Calculated properties

crystal  symmetry  case  theory  remark  result
monoclinic BaBiO3  C2/m  p-type transport  HSE06+SOC  -  Seebeck coefficient at 600 K and a carrier concentration of 1e+18 cm⁻³ 530 μV K⁻¹; Seebeck coefficient at 600 K and a carrier concentration of 1e+19 cm⁻³ 489 μV K⁻¹; Seebeck coefficient at 600 K and a carrier concentration of 1e+20 cm⁻³ 293 μV K⁻¹; Seebeck coefficient at 600 K and a carrier concentration of 1e+21 cm⁻³ 102 μV K⁻¹
CaNiF6  R-3  CB electrons  HSE06+SOC  The electrons are so heavy that they may hop rather than move in bands, which the calculation assumes  Seebeck coefficient at 600 K and a carrier concentration of 1e+18 cm⁻³ -873 μV K⁻¹; Seebeck coefficient at 600 K and a carrier concentration of 1e+19 cm⁻³ -674 μV K⁻¹; Seebeck coefficient at 600 K and a carrier concentration of 1e+20 cm⁻³ -476 μV K⁻¹; Seebeck coefficient at 600 K and a carrier concentration of 1e+21 cm⁻³ -277 μV K⁻¹
perovskite KZnF3  Pm-3m  holes  HSE06+SOC  -  Seebeck coefficient at 600 K and a carrier concentration of 1e+18 cm⁻³ 774 μV K⁻¹; Seebeck coefficient at 600 K and a carrier concentration of 1e+19 cm⁻³ 575 μV K⁻¹; Seebeck coefficient at 600 K and a carrier concentration of 1e+20 cm⁻³ 377 μV K⁻¹; Seebeck coefficient at 600 K and a carrier concentration of 1e+21 cm⁻³ 178 μV K⁻¹
CuGaTeS  Cc  CB electrons  r²SCAN+SOC  -  Seebeck coefficient at 600 K and a carrier concentration of 1e+18 cm⁻³ -340 μV K⁻¹; Seebeck coefficient at 600 K and a carrier concentration of 1e+19 cm⁻³ -168 μV K⁻¹; Seebeck coefficient at 600 K and a carrier concentration of 1e+20 cm⁻³ -108 μV K⁻¹
Ca2BN2Cl  Pnma  p-type transport  HSE06+SOC  -  Seebeck coefficient at 600 K and a carrier concentration of 1e+18 cm⁻³ 782 μV K⁻¹; Seebeck coefficient at 600 K and a carrier concentration of 1e+19 cm⁻³ 584 μV K⁻¹; Seebeck coefficient at 600 K and a carrier concentration of 1e+20 cm⁻³ 386 μV K⁻¹; Seebeck coefficient at 600 K and a carrier concentration of 1e+21 cm⁻³ 190 μV K⁻¹
YAgMgTe3  P21/m  CB electrons  HSE06+SOC  -  Seebeck coefficient at 600 K and a carrier concentration of 1e+18 cm⁻³ -487 μV K⁻¹; Seebeck coefficient at 600 K and a carrier concentration of 1e+19 cm⁻³ -291 μV K⁻¹; Seebeck coefficient at 600 K and a carrier concentration of 1e+20 cm⁻³ -114 μV K⁻¹
K2(OH)Br  P21/m  holes  r²SCAN+SOC  The holes are so heavy that they may hop rather than move in bands, which the calculation assumes  Seebeck coefficient at 600 K and a carrier concentration of 1e+18 cm⁻³ 863 μV K⁻¹; Seebeck coefficient at 600 K and a carrier concentration of 1e+19 cm⁻³ 664 μV K⁻¹; Seebeck coefficient at 600 K and a carrier concentration of 1e+20 cm⁻³ 466 μV K⁻¹; Seebeck coefficient at 600 K and a carrier concentration of 1e+21 cm⁻³ 269 μV K⁻¹
Sr2GaGeN  P21/m  CB electrons  r²SCAN+SOC  The undoped crystal's own electrons and holes change the coefficient by 10 μV/K or more up to 10¹⁸ per cm³ at 300 K, up to 10²⁰ at 600 K and up to 10²⁰ at 900 K, and the second set's often at heavier doping and lower temperature too. Those values, of which some even have their sign reversed, hang on the gap, and on giving electrons and holes the same relaxation time. r2SCAN usually makes a gap too narrow. HSE06 gives these bands a gap of 0.50 eV  Seebeck coefficient at 600 K and a carrier concentration of 1e+18 cm⁻³ 111 μV K⁻¹; Seebeck coefficient at 600 K and a carrier concentration of 1e+19 cm⁻³ -46 μV K⁻¹; Seebeck coefficient at 600 K and a carrier concentration of 1e+20 cm⁻³ -215 μV K⁻¹; Seebeck coefficient at 600 K and a carrier concentration of 1e+21 cm⁻³ -71 μV K⁻¹
CaZn2F6  P-31m  p-type transport  HSE06+SOC  -  Seebeck coefficient at 600 K and a carrier concentration of 1e+18 cm⁻³ 832 μV K⁻¹; Seebeck coefficient at 600 K and a carrier concentration of 1e+19 cm⁻³ 634 μV K⁻¹; Seebeck coefficient at 600 K and a carrier concentration of 1e+20 cm⁻³ 435 μV K⁻¹; Seebeck coefficient at 600 K and a carrier concentration of 1e+21 cm⁻³ 238 μV K⁻¹
Ga4SnSb2Se  I-42m  p-type transport  r²SCAN+SOC  The undoped crystal's own electrons and holes change the coefficient by 10 μV/K or more up to 10¹⁹ per cm³ at 600 K and up to 10¹⁹ at 900 K, and the second set's often at heavier doping and lower temperature too. Those values, of which some even have their sign reversed, hang on the gap, and on giving electrons and holes the same relaxation time. r2SCAN usually makes a gap too narrow. HSE06 gives these bands a gap of 0.59 eV  Seebeck coefficient at 600 K and a carrier concentration of 1e+18 cm⁻³ 3 μV K⁻¹; Seebeck coefficient at 600 K and a carrier concentration of 1e+19 cm⁻³ 315 μV K⁻¹; Seebeck coefficient at 600 K and a carrier concentration of 1e+20 cm⁻³ 170 μV K⁻¹; Seebeck coefficient at 600 K and a carrier concentration of 1e+21 cm⁻³ 74 μV K⁻¹
ZrOsSi  Pnma  CB electrons  r²SCAN+SOC  The undoped crystal's own electrons and holes change the coefficient by 10 μV/K or more up to 10²¹ per cm³ at 300 K, up to 10²¹ at 600 K and up to 10²¹ at 900 K, and the second set's often at heavier doping and lower temperature too. Those values, of which some even have their sign reversed, hang on the overlap, and on giving electrons and holes the same relaxation time. HSE06 gives these bands a gap of 0.02 eV  Seebeck coefficient at 600 K and a carrier concentration of 1e+18 cm⁻³ -10 μV K⁻¹; Seebeck coefficient at 600 K and a carrier concentration of 1e+19 cm⁻³ -11 μV K⁻¹; Seebeck coefficient at 600 K and a carrier concentration of 1e+20 cm⁻³ -23 μV K⁻¹; Seebeck coefficient at 600 K and a carrier concentration of 1e+21 cm⁻³ -92 μV K⁻¹
YbMgNiH4  P213  holes  r²SCAN+SOC  The undoped crystal's own electrons and holes change the coefficient by 10 μV/K or more up to 10²⁰ per cm³ at 300 K, up to 10²¹ at 600 K and up to 10²¹ at 900 K, and the second set's often at heavier doping and lower temperature too. Those values, of which some even have their sign reversed, hang on the gap, and on giving electrons and holes the same relaxation time. r2SCAN usually makes a gap too narrow. HSE06 gives these bands a gap of 1.86 eV; The holes are so heavy that they may hop rather than move in bands, which the calculation assumes  Seebeck coefficient at 600 K and a carrier concentration of 1e+18 cm⁻³ -347 μV K⁻¹; Seebeck coefficient at 600 K and a carrier concentration of 1e+19 cm⁻³ -349 μV K⁻¹; Seebeck coefficient at 600 K and a carrier concentration of 1e+20 cm⁻³ -370 μV K⁻¹; Seebeck coefficient at 600 K and a carrier concentration of 1e+21 cm⁻³ -413 μV K⁻¹
double perovskite Ca2MgWO6  -  p-type transport  HSE06+SOC  The holes are so heavy that they may hop rather than move in bands, which the calculation assumes  Seebeck coefficient at 600 K and a carrier concentration of 1e+18 cm⁻³ 878 μV K⁻¹; Seebeck coefficient at 600 K and a carrier concentration of 1e+19 cm⁻³ 679 μV K⁻¹; Seebeck coefficient at 600 K and a carrier concentration of 1e+20 cm⁻³ 481 μV K⁻¹; Seebeck coefficient at 600 K and a carrier concentration of 1e+21 cm⁻³ 287 μV K⁻¹
TiTeSe4  Imma  CB electrons  r²SCAN+SOC  The undoped crystal's own electrons and holes change the coefficient by 10 μV/K or more up to 10¹⁸ per cm³ at 300 K, up to 10²⁰ at 600 K and up to 10²⁰ at 900 K, and the second set's often at heavier doping and lower temperature too. Those values, of which some even have their sign reversed, hang on the gap, and on giving electrons and holes the same relaxation time. r2SCAN usually makes a gap too narrow. HSE06 gives these bands a gap of 0.45 eV  Seebeck coefficient at 600 K and a carrier concentration of 1e+18 cm⁻³ 73 μV K⁻¹; Seebeck coefficient at 600 K and a carrier concentration of 1e+19 cm⁻³ -113 μV K⁻¹; Seebeck coefficient at 600 K and a carrier concentration of 1e+20 cm⁻³ -277 μV K⁻¹; Seebeck coefficient at 600 K and a carrier concentration of 1e+21 cm⁻³ -136 μV K⁻¹
Hf2ZrNiPd3As4  Pm  p-type transport  HSE06+SOC  -  Seebeck coefficient at 600 K and a carrier concentration of 1e+18 cm⁻³ 1 μV K⁻¹; Seebeck coefficient at 600 K and a carrier concentration of 1e+19 cm⁻³ 2 μV K⁻¹; Seebeck coefficient at 600 K and a carrier concentration of 1e+20 cm⁻³ 9 μV K⁻¹; Seebeck coefficient at 600 K and a carrier concentration of 1e+21 cm⁻³ 39 μV K⁻¹
La11Y5O24  C2  p-type transport  HSE06+SOC  -  Seebeck coefficient at 600 K and a carrier concentration of 1e+18 cm⁻³ 699 μV K⁻¹; Seebeck coefficient at 600 K and a carrier concentration of 1e+19 cm⁻³ 501 μV K⁻¹; Seebeck coefficient at 600 K and a carrier concentration of 1e+20 cm⁻³ 307 μV K⁻¹; Seebeck coefficient at 600 K and a carrier concentration of 1e+21 cm⁻³ 134 μV K⁻¹
Rh3InSnSe2  R-3m  p-type transport  r²SCAN+SOC  The undoped crystal's own electrons and holes change the coefficient by 10 μV/K or more up to 10²⁰ per cm³ at 300 K, up to 10²¹ at 600 K and up to 10²¹ at 900 K, and the second set's often at heavier doping and lower temperature too. Those values, of which some even have their sign reversed, hang on the overlap, and on giving electrons and holes the same relaxation time. r2SCAN can close a real gap. HSE06 gives these bands no gap  Seebeck coefficient at 600 K and a carrier concentration of 1e+18 cm⁻³ -17 μV K⁻¹; Seebeck coefficient at 600 K and a carrier concentration of 1e+19 cm⁻³ -16 μV K⁻¹; Seebeck coefficient at 600 K and a carrier concentration of 1e+20 cm⁻³ -13 μV K⁻¹; Seebeck coefficient at 600 K and a carrier concentration of 1e+21 cm⁻³ 30 μV K⁻¹
ordered Mg0.25Cd0.5Zn0.25O  Imma  p-type transport  HSE06+SOC  -  Seebeck coefficient at 600 K and a carrier concentration of 1e+18 cm⁻³ 785 μV K⁻¹; Seebeck coefficient at 600 K and a carrier concentration of 1e+19 cm⁻³ 586 μV K⁻¹; Seebeck coefficient at 600 K and a carrier concentration of 1e+20 cm⁻³ 389 μV K⁻¹; Seebeck coefficient at 600 K and a carrier concentration of 1e+21 cm⁻³ 198 μV K⁻¹
MgAl10O16  R3m  electrons  HSE06+SOC  -  Seebeck coefficient at 600 K and a carrier concentration of 1e+18 cm⁻³ -465 μV K⁻¹; Seebeck coefficient at 600 K and a carrier concentration of 1e+19 cm⁻³ -270 μV K⁻¹; Seebeck coefficient at 600 K and a carrier concentration of 1e+20 cm⁻³ -104 μV K⁻¹
RbMo3Se3  P63/m  holes  r²SCAN+SOC  The undoped crystal's own electrons and holes change the coefficient by 10 μV/K or more up to 10²⁰ per cm³ at 300 K, up to 10²⁰ at 600 K and up to 10²⁰ at 900 K, and the second set's often at heavier doping and lower temperature too. Those values, of which some even have their sign reversed, hang on the gap, and on giving electrons and holes the same relaxation time. r2SCAN can close a real gap. HSE06 gives these bands no gap  Seebeck coefficient at 600 K and a carrier concentration of 1e+18 cm⁻³ -2 μV K⁻¹; Seebeck coefficient at 600 K and a carrier concentration of 1e+19 cm⁻³ -2 μV K⁻¹; Seebeck coefficient at 600 K and a carrier concentration of 1e+20 cm⁻³ -1 μV K⁻¹
monoclinic LaVO4  -  p-type transport  HSE06+SOC  -  Seebeck coefficient at 600 K and a carrier concentration of 1e+18 cm⁻³ 758 μV K⁻¹; Seebeck coefficient at 600 K and a carrier concentration of 1e+19 cm⁻³ 560 μV K⁻¹; Seebeck coefficient at 600 K and a carrier concentration of 1e+20 cm⁻³ 362 μV K⁻¹; Seebeck coefficient at 600 K and a carrier concentration of 1e+21 cm⁻³ 173 μV K⁻¹
Li5TaO5  C2/c  CB electrons  HSE06+SOC  -  Seebeck coefficient at 600 K and a carrier concentration of 1e+18 cm⁻³ -548 μV K⁻¹; Seebeck coefficient at 600 K and a carrier concentration of 1e+19 cm⁻³ -351 μV K⁻¹; Seebeck coefficient at 600 K and a carrier concentration of 1e+20 cm⁻³ -167 μV K⁻¹; Seebeck coefficient at 600 K and a carrier concentration of 1e+21 cm⁻³ -46 μV K⁻¹
ordered GeSe0.5S0.5  Pmc21  p-type transport  r²SCAN+SOC  The undoped crystal's own electrons and holes change the coefficient by 10 μV/K or more up to 10¹⁸ per cm³ at 900 K, and the second set's often at heavier doping and lower temperature too. Those values hang on the gap, and on giving electrons and holes the same relaxation time. r2SCAN usually makes a gap too narrow. HSE06 gives these bands a gap of 1.51 eV  Seebeck coefficient at 600 K and a carrier concentration of 1e+18 cm⁻³ 678 μV K⁻¹; Seebeck coefficient at 600 K and a carrier concentration of 1e+19 cm⁻³ 480 μV K⁻¹; Seebeck coefficient at 600 K and a carrier concentration of 1e+20 cm⁻³ 286 μV K⁻¹; Seebeck coefficient at 600 K and a carrier concentration of 1e+21 cm⁻³ 118 μV K⁻¹
In2ThBr6  C2/c  CB electrons  r²SCAN+SOC  -  Seebeck coefficient at 600 K and a carrier concentration of 1e+18 cm⁻³ -719 μV K⁻¹; Seebeck coefficient at 600 K and a carrier concentration of 1e+19 cm⁻³ -521 μV K⁻¹; Seebeck coefficient at 600 K and a carrier concentration of 1e+20 cm⁻³ -322 μV K⁻¹; Seebeck coefficient at 600 K and a carrier concentration of 1e+21 cm⁻³ -124 μV K⁻¹
ordered Mg0.25Zn0.75Se  I-42m  p-type transport  r²SCAN+SOC  -  Seebeck coefficient at 600 K and a carrier concentration of 1e+18 cm⁻³ 628 μV K⁻¹; Seebeck coefficient at 600 K and a carrier concentration of 1e+19 cm⁻³ 430 μV K⁻¹; Seebeck coefficient at 600 K and a carrier concentration of 1e+20 cm⁻³ 241 μV K⁻¹; Seebeck coefficient at 600 K and a carrier concentration of 1e+21 cm⁻³ 100 μV K⁻¹
ZnScRhO4  Imma  holes  r²SCAN+SOC  The undoped crystal's own electrons and holes change the coefficient by 10 μV/K or more up to 10¹⁸ per cm³ at 900 K, and the second set's often at heavier doping and lower temperature too. Those values hang on the gap, and on giving electrons and holes the same relaxation time. r2SCAN usually makes a gap too narrow. HSE06 gives these bands a gap of 2.66 eV  Seebeck coefficient at 600 K and a carrier concentration of 1e+18 cm⁻³ 713 μV K⁻¹; Seebeck coefficient at 600 K and a carrier concentration of 1e+19 cm⁻³ 515 μV K⁻¹; Seebeck coefficient at 600 K and a carrier concentration of 1e+20 cm⁻³ 320 μV K⁻¹; Seebeck coefficient at 600 K and a carrier concentration of 1e+21 cm⁻³ 152 μV K⁻¹
TiNiGe  Pnma  p-type transport  HSE06+SOC  -  Seebeck coefficient at 600 K and a carrier concentration of 1e+18 cm⁻³ -24 μV K⁻¹; Seebeck coefficient at 600 K and a carrier concentration of 1e+19 cm⁻³ -23 μV K⁻¹; Seebeck coefficient at 600 K and a carrier concentration of 1e+20 cm⁻³ -11 μV K⁻¹; Seebeck coefficient at 600 K and a carrier concentration of 1e+21 cm⁻³ 61 μV K⁻¹
Nb2Ru3Ge2  R3m  p-type transport  r²SCAN+SOC  The undoped crystal's own electrons and holes change the coefficient by 10 μV/K or more up to 10¹⁸ per cm³ at 300 K, up to 10¹⁹ at 600 K and up to 10²⁰ at 900 K, and the second set's often at heavier doping and lower temperature too. Those values, of which some even have their sign reversed, hang on the gap, and on giving electrons and holes the same relaxation time. HSE06 gives these bands a gap of 0.69 eV  Seebeck coefficient at 600 K and a carrier concentration of 1e+18 cm⁻³ -81 μV K⁻¹; Seebeck coefficient at 600 K and a carrier concentration of 1e+19 cm⁻³ 144 μV K⁻¹; Seebeck coefficient at 600 K and a carrier concentration of 1e+20 cm⁻³ 254 μV K⁻¹; Seebeck coefficient at 600 K and a carrier concentration of 1e+21 cm⁻³ 109 μV K⁻¹
ZnSnTeO6  P321  p-type transport  r²SCAN+SOC  The holes are so heavy that they may hop rather than move in bands, which the calculation assumes  Seebeck coefficient at 600 K and a carrier concentration of 1e+18 cm⁻³ 833 μV K⁻¹; Seebeck coefficient at 600 K and a carrier concentration of 1e+19 cm⁻³ 635 μV K⁻¹; Seebeck coefficient at 600 K and a carrier concentration of 1e+20 cm⁻³ 437 μV K⁻¹; Seebeck coefficient at 600 K and a carrier concentration of 1e+21 cm⁻³ 240 μV K⁻¹
Cu3TaTeSe2S  Cm  CB electrons  HSE06+SOC  -  Seebeck coefficient at 600 K and a carrier concentration of 1e+18 cm⁻³ -708 μV K⁻¹; Seebeck coefficient at 600 K and a carrier concentration of 1e+19 cm⁻³ -509 μV K⁻¹; Seebeck coefficient at 600 K and a carrier concentration of 1e+20 cm⁻³ -312 μV K⁻¹; Seebeck coefficient at 600 K and a carrier concentration of 1e+21 cm⁻³ -120 μV K⁻¹
Ba4BiAsO  I4mm  electrons  HSE06+SOC  -  Seebeck coefficient at 600 K and a carrier concentration of 1e+18 cm⁻³ -435 μV K⁻¹; Seebeck coefficient at 600 K and a carrier concentration of 1e+19 cm⁻³ -245 μV K⁻¹; Seebeck coefficient at 600 K and a carrier concentration of 1e+20 cm⁻³ -97 μV K⁻¹
KZnPO4  Pna21  CB electrons  HSE06+SOC  -  Seebeck coefficient at 600 K and a carrier concentration of 1e+18 cm⁻³ -492 μV K⁻¹; Seebeck coefficient at 600 K and a carrier concentration of 1e+19 cm⁻³ -297 μV K⁻¹; Seebeck coefficient at 600 K and a carrier concentration of 1e+20 cm⁻³ -123 μV K⁻¹